DFT results

Task: estimate the PBEsol result for AgNi2Y3 (space group P4/mmm, No. 123).
Answer: average DOS within approximately ±0.2 eV of the Fermi level 0.745 states/eV per atom, G_VRH 35.89 GPa, Young's modulus E in the Hill approximation 94.50 GPa, single-crystal elastic constant C11 137.6 GPa, single-crystal elastic constant C12 57.24 GPa and single-crystal elastic constant C13 61.92 GPa

Q: What does LDA give for SrTiSb (space group I4/mmm) (on the lattice of SrScSb)?
A: The average DOS within approximately ±0.2 eV of the Fermi level is 1.347 states/eV per atom, the spin polarization near the Fermi level is -5.01 % and the largest local magnetic moment (spin contribution) is 0.459 μ_B.

As measured, VRu (Pm-3m) has a band gap of 0 eV (CsCl type, a metal, no gap).
Q: What does optB86b-vdW+SOC give for B2 VRu (space group Pm-3m)?
A: The calculated Eg is 0.00 eV.

Task: estimate the HSE06 result for CrVMoTaC2 (space group P4mm, No. 99) (-1% uniaxial deformation along [110]).
Answer: lowest optical phonon frequency at Γ (imaginary shown as negative) 150.2 cm⁻¹

Q: What does PBEsol give for ScY2Al (space group P4/mmm, No. 123)?
A: The bulk modulus B is 55 GPa.

Task: estimate the PBEsol result for In5AuBa (space group P4/mmm, No. 123).
Answer: bulk modulus B 49 GPa

As measured, Se (P3121) has a = 4.36, c = 4.95 Å (298 K, crystalline).
Q: What does r2SCAN+D3(BJ) give for trigonal selenium (remark: doubtful: two programs disagree under rev-vdW-DF2)?
A: The cell length c is 5.022 angstrom, the average distance from each atom to its closest neighbor is 2.384 angstrom, the shortest Se–neighbor distance in the first coordination shell is 2.384 angstrom and the distance from Se to its farthest first-shell neighbor is 2.384 angstrom.

Task: estimate the PBEsol+SOC result for AlGa2InP4 (space group P3m1, No. 156) (lattice parameters set to InGa2AlAs4 values).
Answer: calculated Eg 0.58 eV

Q: What does PBEsol give for Hg3Mg3Se5Te (space group P3m1, No. 156)?
A: The G_VRH is 13.57 GPa, the Young's modulus E in the Hill approximation is 37.10 GPa, the single-crystal elastic constant C11 is 71.00 GPa, the single-crystal elastic constant C12 is 38.98 GPa, the single-crystal elastic constant C13 is 32.36 GPa and the single-crystal elastic constant C33 is 69.98 GPa.

Q: What does r2SCAN+SOC give for PtHf3Se8 (space group P-3m1, No. 164) (biaxial ε∥ = -1.6%, (0001) plane)?
A: The calculated Eg (direct) is 1.280 eV.

Q: What does HSEsol give for BiGaS2 (space group P2/c, No. 13)?
A: The average DOS within approximately ±0.4 eV of the Fermi level is 0.090 states/eV per atom.

Q: What does PBEsol give for YAsTe (space group P4/nmm, No. 129)?
A: The volume per atom is 24.1 Å³/atom.

Q: What does r2SCAN+D3(BJ) give for CNH6F (space group R3m) (+1.5% biaxial strain in the (0001) plane) (remark: without LO-TO splitting)?
A: The highest Γ-point phonon frequency is 3136 cm⁻¹.

Q: What does GAM give for SnGeSi4 (space group I-4m2, No. 119)?
A: The hole conductivity effective mass (directional harmonic mean) is 0.169 m_0, the G_VRH is 56.02 GPa, the Young's modulus E in the Hill approximation is 134.6 GPa, the single-crystal elastic constant C11 is 157.5 GPa and the single-crystal elastic constant C12 is 21.22 GPa.

Q: What does r2SCAN give for AlWO4 (space group Cmmm, No. 65) ((010) biaxial strain, ε∥ = +3.6%, ε⊥ = 0)?
A: The calculated Eg is 0.00 eV.

Q: What does RPA@r2SCAN give for IrScLiP (space group F-43m, No. 216)?
A: The formation energy is -0.74 eV per atom.